DFT results

Q: What does the study of a defect (r2SCAN+rVV10, against HSE06's band edges) give for interstitial chlorine (Cl_i) in C2F6 [C2/m, #12]?
A: The defect's formation energy in mid-gap, under the growth that favours it is 3.31 eV and the interstitial's formation energy in mid-gap, from its element is 2.11 eV.